Calculated properties

* a-InGaZnO4 at a low density of 5.53 g/cm³, O atom (bonded to 2 In and 1 Ga; 2.72 Å from the defect) at an O vacancy holding two H (charge +2; as one H on metal and a hydroxyl; the missing O was bonded to 4 In; nearest metals In at 2.3 Å, In at 2.3 Å, In at 2.3 Å, In at 2.6 Å and Ga at 3.6 Å): LAK on r2SCAN geometries (remark: such values missed their lab check; a learned potential made the glass) C_Q (e²qQ/h) of ¹⁷O 4.79 MHz
* amorphous indium gallium zinc oxide with an atomic ratio of In:Ga:Zn = 5:1:3, O atom (bonded to 2 In and 2 Zn; 3.48 Å from the defect) at interstitial H (charge -1; as a hydroxyl; nearest metals In at 2.4 Å, In at 2.6 Å, In at 2.6 Å, Ga at 2.7 Å and In at 3.0 Å): r2SCAN (remark: such values missed their lab check; a learned potential made the glass; the structure isn't a minimum in HSE06; it may ionize in a larger cell; metals trap two of the electrons, and in HSE06 such forms are almost never as stable as charge +1) C_Q (e²qQ/h) of ¹⁷O 3.35 MHz, EFG asymmetry parameter η 0.65
* amorphous indium gallium zinc oxide with an atomic ratio of In:Ga:Zn = 2:1:1, O atom (bonded to 1 Ga and 2 Zn; to 2 Ga and 2 Zn without the defect; 3.05 Å from the defect) at an O vacancy holding one H (charge -1; as H on metal; the missing O was bonded to 2 In and 2 Zn; nearest metals Zn at 1.5 Å, Zn at 2.1 Å, In at 2.5 Å, In at 2.5 Å and In at 2.9 Å): r2SCAN (remark: such values missed their lab check; a learned potential made the glass; it may ionize in a larger cell; metals trap two of the electrons, and in HSE06 such forms are almost never as stable as charge +1; includes a lasting rearrangement of the glass) C_Q (e²qQ/h) of ¹⁷O 2.72 MHz, EFG asymmetry parameter η 0.56
* amorphous In-Ga-Zn oxide (In:Ga:Zn = 1:3:2), O atom (bonded to 1 In, 1 Ga and 2 Zn; 3.98 Å from the defect) at an O vacancy holding one H (charge +1; as H on metal; the missing O was bonded to 1 In and 2 Ga; nearest metals Ga at 1.9 Å, Ga at 1.9 Å, In at 2.7 Å, Zn at 3.4 Å and In at 3.5 Å): HSE06 on r2SCAN geometries (remark: such values missed their lab check; a learned potential made the glass) C_Q (e²qQ/h) of ¹⁷O -1.36 MHz
* amorphous In-Ga-Zn oxide (In:Ga:Zn = 5:1:6), O atom (bonded to 3 In and 1 Zn; 3.61 Å from the defect) at interstitial H (charge -1; as H on metal; nearest metals Zn at 1.7 Å, Zn at 1.7 Å, Zn at 1.8 Å, In at 2.9 Å and Zn at 3.3 Å): HSE06 on r2SCAN geometries (remark: such values missed their lab check; a learned potential made the glass; usually not the lowest form at this charge; includes a lasting rearrangement of the glass) C_Q (e²qQ/h) of ¹⁷O 2.02 MHz
* amorphous In-Ga-Zn oxide (In:Ga:Zn = 4:2:3), O atom (bonded to 1 In, 1 Ga and 1 Zn at 1.81 to 2.14 Å), defect-free, quenched sample 4: r2SCAN (remark: such values missed their lab check; a learned potential made the glass) C_Q (e²qQ/h) of ¹⁷O 4.45 MHz, EFG asymmetry parameter η 0.72
* non-crystalline Ga2O3, O atom (bonded to 3 Ga; 3.22 Å from the defect) at interstitial H (charge -1; as a hydroxyl; nearest metals Ga at 2.5 Å, Ga at 2.6 Å, Ga at 2.6 Å, Ga at 2.7 Å and Ga at 3.0 Å): HSE06 on r2SCAN geometries (remark: such values missed their lab check; a learned potential made the glass; metals trap two of the electrons, and in HSE06 such forms are almost never as stable as charge +1) C_Q (e²qQ/h) of ¹⁷O 5.92 MHz
* amorphous indium gallium zinc oxide with an atomic ratio of In:Ga:Zn = 1:3:6, O atom (bonded to 3 Ga; 2.95 Å from the defect) at interstitial H (charge +1; as a hydroxyl; nearest metals Zn at 2.4 Å, Ga at 2.5 Å, Zn at 2.6 Å, Zn at 2.8 Å and Zn at 2.9 Å): LAK on r2SCAN geometries (remark: such values missed their lab check; a learned potential made the glass) C_Q (e²qQ/h) of ¹⁷O 5.22 MHz